Calculated properties

compound  symmetry  theory  volume [Å³ per atom]
AuNi<sub>4</sub>Hf  F-43m  r2SCAN  12.8
GaPd<sub>2</sub>Mn  I4/mmm  r2SCAN  14.6